Computed values

r2SCAN shifted to the HSE06 gap run on tetragonal AlCuTeO6 (P4_2nm) finished: refractive index at 589 nm (E ⊥ c) = 2.81, RI at 589 nm (along c) = 2.63
r2SCAN shifted to the HSE06 gap run on Nd4Re2O11 (P42/n) finished: refractive index at 589 nm (E ⊥ c) = 2.57, RI at 589 nm (along c) = 2.36
r2SCAN+rVV10 shifted to the HSE06 gap run on (C6H8N2)(C6Br2F4) (P-1) finished: principal refractive index at 589 nm (26° from a) = 1.65, refractive index at 589 nm for light polarized at 39° to b = 1.72, 589 nm refractive index for polarization 37° off the c-axis = 1.98
r2SCAN+rVV10 shifted to the HSE06 gap run on orthorhombic InTl2At3 (Immm) finished: refractive index for 589 nm light polarised parallel to the a-axis = 3.24, n (E ∥ b, λ = 589 nm) = 3.30, RI at 589 nm (along c) = 3.24
r2SCAN+U shifted to the HSE06 gap run on tetragonal UGdLiF8 (I-4) finished: refractive index at 589 nm (E ⊥ c) = 1.54, RI at 589 nm (along c) = 1.58
r2SCAN+rVV10 shifted to the HSE06 gap run on rhombohedral Cd3GeCl8 (R-3m) finished: refractive index at 589 nm (E ⊥ c) = 2.01, RI at 589 nm (along c) = 1.95
r2SCAN+rVV10 shifted to the HSE06 gap run on tetragonal ordered Rb0.5K0.5NaS (P4mm) finished: refractive index at 589 nm (E ⊥ c) = 1.90, RI at 589 nm (along c) = 1.93
r2SCAN+U shifted to the HSE06 gap run on RbLuCoO3 (Cmcm) finished: refractive index for 589 nm light polarised parallel to the a-axis = 1.90, n (E ∥ b, λ = 589 nm) = 1.80, RI at 589 nm (along c) = 1.92
r2SCAN shifted to the HSE06 gap run on tetragonal FeCuSr2O3S (P4/nmm) finished: refractive index at 589 nm (E ⊥ c) = 2.38, RI at 589 nm (along c) = 2.26
r2SCAN shifted to the HSE06 gap + spin-orbit coupling run on monoclinic AuBiS2 (Cm) finished: principal refractive index at 589 nm (39° from a) = 3.65, n (E ∥ b, λ = 589 nm) = 4.44, 589 nm refractive index for polarization 48° off the c-axis = 4.54
r2SCAN+rVV10 shifted to the HSE06 gap run on triclinic C28H24Co2N6O12 (P-1) finished: 589 nm refractive index for polarization 18° off the c-axis = 1.70, refractive index at 589 nm for light polarized at 45° to b = 1.78, principal refractive index at 589 nm (26° from a) = 1.97
r2SCAN shifted to the HSE06 gap run on orthorhombic Np2CdCuO8 (Cmmm) finished: refractive index for 589 nm light polarised parallel to the a-axis = 2.40, n (E ∥ b, λ = 589 nm) = 2.11, RI at 589 nm (along c) = 2.35
r2SCAN+U shifted to the HSE06 gap run on Ba2CeMoO6 (I4/m) finished: refractive index at 589 nm (E ⊥ c) = 2.04, RI at 589 nm (along c) = 1.28
r2SCAN+U+rVV10 shifted to the HSE06 gap run on MnTiCl6 (P-31m) finished: refractive index at 589 nm (E ⊥ c) = 2.07, RI at 589 nm (along c) = 2.24
r2SCAN shifted to the HSE06 gap run on MgTiN2 (R-3m) finished: refractive index at 589 nm (E ⊥ c) = 3.53, RI at 589 nm (along c) = 2.91
r2SCAN+U shifted to the HSE06 gap run on CsMo4O4(P3O10)(P2O7)2 (P-1) finished: refractive index at 589 nm for light polarized at 30° to b = 1.71, 589 nm refractive index for polarization 36° off the c-axis = 1.73, principal refractive index at 589 nm (23° from a) = 1.86
r2SCAN+rVV10 shifted to the HSE06 gap run on S2Br2 (Aea2) finished: refractive index for 589 nm light polarised parallel to the a-axis = 2.90, n (E ∥ b, λ = 589 nm) = 2.08, RI at 589 nm (along c) = 2.35
r2SCAN shifted to the HSE06 gap run on Na3ErY2S6 (C2/m) finished: index of refraction at 589 nm for light polarized perpendicular to the ab-plane = 2.21, refractive index for 589 nm light polarised parallel to the a-axis = 2.34, n (E ∥ b, λ = 589 nm) = 2.34
r2SCAN+rVV10 shifted to the HSE06 gap run on monoclinic HgTl2I2F2 (C2/m) finished: principal refractive index at 589 nm (25° from a) = 2.23, n (E ∥ b, λ = 589 nm) = 2.50, 589 nm refractive index for polarization 12° off the c-axis = 2.52
r2SCAN+rVV10 shifted to the HSE06 gap run on triclinic C6H9ClCuN2O4 (P-1) finished: principal refractive index at 589 nm (34° from a) = 1.55, refractive index at 589 nm for light polarized at 14° to b = 1.83, 589 nm refractive index for polarization 49° off the c-axis = 1.92
r2SCAN shifted to the HSE06 gap run on rhombohedral In4BiAgS8 (R3m) finished: refractive index at 589 nm (E ⊥ c) = 2.96, RI at 589 nm (along c) = 3.05
r2SCAN shifted to the HSE06 gap run on RbGaPH (P3m1) finished: refractive index at 589 nm (E ⊥ c) = 2.77, RI at 589 nm (along c) = 2.32
r2SCAN+rVV10 shifted to the HSE06 gap run on triclinic PtC10N2H10Cl2 (P-1) finished: refractive index at 589 nm for light polarized at 37° to b = 1.71, 589 nm refractive index for polarization 37° off the c-axis = 1.99, principal refractive index at 589 nm (52° from a) = 2.06
r2SCAN+rVV10 shifted to the HSE06 gap run on monoclinic C14H10N4S2 (P2_1/c) finished: refractive index at 589 nm nearly normal to the bc plane = 1.68, n (E ∥ b, λ = 589 nm) = 2.16, 589 nm refractive index for polarization 7° off the c-axis = 2.62
r2SCAN shifted to the HSE06 gap run on monoclinic RuInO4 (P2_1/c) finished: refractive index at 589 nm nearly normal to the bc plane = 3.20, n (E ∥ b, λ = 589 nm) = 3.65, 589 nm refractive index for polarization 4° off the c-axis = 3.72
r2SCAN+rVV10 shifted to the HSE06 gap run on triclinic C8H18Cl6N10P6 (P-1) finished: refractive index at 589 nm for light polarized at 26° to b = 1.74, 589 nm refractive index for polarization 53° off the c-axis = 1.76, principal refractive index at 589 nm (43° from a) = 1.76
r2SCAN shifted to the HSE06 gap run on Mg8B5N10I (Imma) finished: refractive index for 589 nm light polarised parallel to the a-axis = 2.01, n (E ∥ b, λ = 589 nm) = 1.75, RI at 589 nm (along c) = 1.75
r2SCAN+rVV10 shifted to the HSE06 gap run on tetragonal LaPoCl (P4/nmm) finished: refractive index at 589 nm (E ⊥ c) = 3.55, RI at 589 nm (along c) = 3.22
r2SCAN+rVV10 shifted to the HSE06 gap run on Cs2KBP2 (C2/m) finished: n (E ∥ b, λ = 589 nm) = 2.08, index of refraction at 589 nm almost perpendicular to the ab-plane = 2.44, principal refractive index at 589 nm (10° from a) = 2.53
r2SCAN shifted to the HSE06 gap run on rhombohedral UCa3O6 (R-3) finished: refractive index at 589 nm (E ⊥ c) = 1.92, RI at 589 nm (along c) = 1.90
r2SCAN shifted to the HSE06 gap run on monoclinic AcPbO2F (P2_1/m) finished: 589 nm refractive index for polarization 20° off the c-axis = 1.94, n (E ∥ b, λ = 589 nm) = 2.01, principal refractive index at 589 nm (42° from a) = 2.01
r2SCAN+U shifted to the HSE06 gap run on K2Co2PaO6 (P1) finished: index of refraction at 589 nm for light polarized perpendicular to the ab-plane = 1.89, n (E ∥ b, λ = 589 nm) = 2.10, principal refractive index at 589 nm (31° from a) = 2.10